Simulation summary

Task: estimate the PET-OMat-S (machine-learned potential) result for Cs2BaCd2Te4 (C2/m).
Answer: bulk modulus B0 14 GPa

Q: What does r2SCAN meta-GGA give for a thin (101)-oriented layer of SnV₈ (~12 Å slab cut parallel to the {310} planes of the cubic parent structure)?
A: The electron work function is 3.7 eV.

Q: What does DFT (PBEsol) give for a S_O center (site 3 of 3) in V₂Y₂O₇ (C2/m, monoclinic) (on 1 of 21 sublattice sites)?
A: The calculated maximum gap around the Fermi energy is 1.992 eV and the calculated occupied-unoccupied gap is 0.136 eV.

Q: What does vdW-DF3-opt2 give for an In_Mg center (site 1 of 2) in AgPt₁₂Mg₃ (P4/mmm, tetragonal) (on 1 of 6 sublattice sites) (remark: doubtful: it includes the strain energy of another functional's geometry)?
A: The substitution energy is 1.0 eV.

Q: What does r²SCAN+D3(BJ) give for a neutral V_S center (site 1 of 4) in MoNb₂TaS₈ (Pmm2, orthorhombic) (24-atom simulation cell)?
A: The average nearest-neighbor outward relaxation at the defect site is 0.099 Å and the maximum displacement of a host atom from its unrelaxed position is 0.383 Å.

Q: What does HSE06 hybrid DFT give for a neutral V_In center in Ga₃In₄Ba (P4/mmm, tetragonal) (pure-element reservoirs, 32-atom supercell) (remark: doubtful: it includes the strain energy of another functional's geometry)?
A: The formation energy is 0.6 eV.

Q: What does DFT-LDA give for the (100) surface of Mg4Zr5 (I4/mmm) (18.8 Å film)?
A: The electron work function is 3.5 eV.

Task: estimate the rMS-RPBEl result for ZnPt₂MgSr (I4̄m2, tetragonal).
Answer: calculated bandgap energy 0.0 eV

Task: estimate the r2SCAN meta-GGA result for a neutral V_Rb center in AuCuRb₂Cl₆ (I4/mmm, tetragonal) (40-atom simulation cell).
Answer: average nearest-neighbor outward relaxation at the defect site 0.075 Å and maximum displacement of a host atom from its unrelaxed position 0.101 Å

Q: What does DD-r²SCANH give for FeThH₆ (R3̄m, rhombohedral)?
A: The calculated maximum gap around the Fermi energy is 2.819 eV and the calculated occupied-unoccupied gap is 2.819 eV.

Q: What does r2SCAN meta-GGA give for Bi₂MgBa₂ (Cmc2₁, orthorhombic)?
A: The harmonic mean of the directional hole effective masses is 0.259 m_e.

Task: estimate the r²SCAN+SOC result for Ga₂Pt₃Ca (P6/mmm, hexagonal) (remark: doubtful).
Answer: near-Fermi-level density of states (DOS, window half-width ≈ 0.4 eV) 0.249 states/eV per atom

Task: estimate the r2SCAN meta-GGA result for the (100) surface of Au5Cu (Cmmm) (9.8 Å film) (remark: doubtful).
Answer: near-Fermi-level density of states (DOS, window half-width ≈ 0.2 eV) 0.317 states/eV per atom

Q: What does r2SCAN meta-GGA give for Cu₆AsPS₄Se₄ (Amm2, orthorhombic)?
A: The average volume per atom is 19 Å³/atom.

Task: estimate the HSE06 hybrid DFT result for a (001) film of Ti2MoGe2Si4 (about 13 Å thick (on the ordered crystal's own axes), with Ni for the outermost Si).
Answer: calculated bandgap energy 0.0 eV

Task: estimate the r2SCAN meta-GGA result for Cs2K2TeSe (Imma).
Answer: bulk modulus B0 14 GPa